Calculations on the reaction O-H* + O-NbF4* → (O)2NbF3* + HF (later ligand exchange; following O-H* + NbF5 → O-NbF4* + HF; the grafted Nb is bonded to one O and one OH of the surface) on amorphous SiO2 with 4.1 OH per nm² (1.45 nm² cell) with r²SCAN+rVV10 (remark: not checked against measurements; one patch of a glass that a learned potential made) yield an E_rxn to fully separated products of 1.46 eV, a reaction energy to the separated products at the best site found of 1.16 eV, a ΔE_rxn (adsorbed products, before desorption) of 1.12 eV and an energy cost of desorbing the gaseous product from the surface of 0.34 eV.
Calculations on the reaction N2O* → N2* + O* on Ir(111) precovered with 1.9 (Cp) per nm² (1.61 nm² cell) with optB88-vdW//rev-vdW-DF2 (remark: not checked against measurements; the layer rearranges into a lower form than its reference; the layer has a lower arrangement that the search missed) yield a ΔE of reaction with adsorbates at infinite separation of -2.05 eV.
With r²SCAN+rVV10//rev-vdW-DF2, we obtain for the reaction CCHCH2CHCCHCHCO* → CHCHCCHCH2CHC* + CO* on Pt(111) (remark: not checked against measurements) a ΔE of reaction with adsorbates at infinite separation of -0.74 eV.
With rev-vdW-DF2, we obtain for the reaction Al(C2H5)2(Cp)* → Al(C2H5)(Cp)* + C2H5* on Al-terminated NiAl(100) (remark: this method puts whole depositions too far uphill; an adsorbate's ring lies on the surface, and has nearly left its metal) a ΔE of reaction with adsorbates at infinite separation of -0.33 eV.
Calculations on the reaction Si2H5* → SiH2* + SiH3* (decomposition of an adsorbed fragment; the group's SiH3 moves to a surface Ge atom that is three or more bonds from its site, and its Si atom bonds to a surface Ge atom that is two bonds from its site) at the two atoms of one dimer (Ge-Si2H5 and Ge-H) on otherwise clean Ge(001)-2×1 (2.56 nm² cell) with r²SCAN+rVV10 (remark: not checked against measurements; the reference surface relaxed to a lower form) yield a reaction energy to the product, at the best site found of -0.40 eV.
Calculations on the reaction Al(C2H5)Cl* → AlCl* + C2H5* on Al-terminated D023-ZrAl3(110) with optB88-vdW//rev-vdW-DF2 (remark: this method puts whole depositions too far uphill) yield a ΔE of reaction with adsorbates at infinite separation of 0.40 eV.
Calculations on the reaction NH3* → NH2* + H* on Rh(111) precovered with 2.5 Me-amd per nm² (1.57 nm² cell, Me-amd: N,N'-dimethylacetamidinate) with r²SCAN+rVV10//rev-vdW-DF2 (remark: not checked against measurements; the slab's lower magnetic state isn't used) yield a ΔE of reaction with adsorbates at infinite separation of -0.08 eV.
With optB88-vdW//rev-vdW-DF2, we obtain for the reaction CoCp(CO)2* → CoCp(CO)* + CO* on Co/Si-terminated CoSi2(110) (remark: this method puts whole depositions too far uphill) a ΔE of reaction with adsorbates at infinite separation of -1.21 eV.
Calculations on HCHO* dissociation to HCO* + H* on O/Ru(0001) with 11.8 O atoms/nm² (lateral cell area: 1.02 nm²) with r²SCAN+rVV10//rev-vdW-DF2 (remark: not checked against measurements) yield a ΔE of reaction with adsorbates at infinite separation of -0.08 eV.
With rev-vdW-DF2, we obtain for SiCl2* → SiCl* + Cl* on Si-terminated HfSi(210) (b < c < a) (remark: not checked against measurements) a ΔE of reaction with adsorbates at infinite separation of -0.29 eV.
Calculations on the elementary step AlH(CH3)2I* → AlH(CH3)I* + CH3* over Al/Cu-terminated CuAl2(101) (θ phase) with RPBE//rev-vdW-DF2 (remark: this method puts whole depositions too far uphill; a bond is so stretched that an adsorbate may be little more than its pieces) yield a ΔE of reaction with adsorbates at infinite separation of 0.02 eV.
With r²SCAN+rVV10//rev-vdW-DF2, we obtain for dissociation of adsorbed H2 into 2 H adatoms on the Al-terminated Ni2Al3(10-11) surface (remark: not checked against measurements) a ΔE of reaction with adsorbates at infinite separation of -0.92 eV.